At the vdW-DF-cx level, CaPdAl6 [#123] (-1.6% (001) biaxial strain) shows a D(E) averaged from about 0.2 eV below to about 0.2 eV above E_F of 0.299 states/eV per atom and an average in-plane stress (σ_xx + σ_yy)/2 (tensile > 0) of -1.576 GPa.
According to r2SCAN, MoSiC2 [P3m1] has a D(E) averaged from about 0.2 eV below to about 0.2 eV above E_F of 0.414 states/eV per atom.
At the PBEsol level, GaAlNAs [#31] (keeping the GaAlNP lattice) shows a D(E) averaged from about 0.2 eV below to about 0.2 eV above E_F of 0.090 states/eV per atom.
At the r²SCAN+rVV10 level, Ti3Ag2NiGaAl2 [Amm2] shows a D(E) averaged from about 0.2 eV below to about 0.2 eV above E_F of 0.641 states/eV per atom.
At the HSE12s+SOC level, Ti2NbSi2 [#127] (under uniaxial strain of +1.5% in the [110] direction) shows a D(E) averaged from about 0.2 eV below to about 0.2 eV above E_F of 0.355 states/eV per atom, a strain energy per atom of 3.043 meV per atom and a σ (uniaxial, tension positive) of 4.375 GPa.
According to r2SCAN, LiMgLaPd2 [#119] (under uniaxial strain of +1.6% in the [100] direction) has a D(E) averaged from about 0.2 eV below to about 0.2 eV above E_F of 0.462 states/eV per atom, a strain energy per atom of 1.009 meV per atom and a σ (uniaxial, tension positive) of 1.016 GPa.
According to r2SCAN, WAu3 [#47] has a D(E) averaged from about 0.2 eV below to about 0.2 eV above E_F of 0.550 states/eV per atom, an avg. Fermi velocity v_F of 4.772 10⁵ m/s, a free-carrier plasma energy averaged over all directions of 5.202 eV and a mean ρ_0 × λ over crystal directions of 11.36 10⁻¹⁶ Ω m².
According to r2SCAN, cubic Laves phase TaCr2 (+1.5% (111) biaxial strain) has a D(E) averaged from about 0.2 eV below to about 0.2 eV above E_F of 0.864 states/eV per atom, a strain energy per atom of 7.076 meV per atom and an average in-plane stress (σ_xx + σ_yy)/2 (tensile > 0) of 5.442 GPa.
According to HSE06, LuCuSn [#186] has a D(E) averaged from about 0.2 eV below to about 0.2 eV above E_F of 0.109 states/eV per atom.
According to HSE06, antiperovskite SnY3C has a D(E) averaged from about 0.2 eV below to about 0.2 eV above E_F of 0.412 states/eV per atom.
According to r²SCAN+rVV10, Sn2PtS3Te3 [P3m1] has a D(E) averaged from about 0.2 eV below to about 0.2 eV above E_F of 0.210 states/eV per atom.
At the LDA level, Sc4Sb3Se [#221] shows a D(E) averaged from about 0.2 eV below to about 0.2 eV above E_F of 0.293 states/eV per atom, a Hill shear modulus of 45.99 GPa, a Young's modulus (Voigt–Reuss–Hill average) of 116.2 GPa, a c11 of 195.3 GPa, a c12 of 24.82 GPa and a c44 of 29.63 GPa.